{"formula": "hexagonal PdCd", "sg": "P-6m2", "xc": "r2SCAN", "bulk modulus [GPa]": 115}
{"formula": "Li4Co4PAs3", "sg": "Amm2", "xc": "MACE-MPA-0 (machine-learned potential)", "bulk modulus [GPa]": 62}